Calculated properties

With r²SCAN, we obtain for Co12 Cu3 Pd1 [P6̄m2, hexagonal] a DOS near E_F (about ±0.4 eV) of 0.758 states/eV per atom, a spin polarisation near the Fermi level of -66.65 % and a maximum site-projected spin moment of 1.929 μB.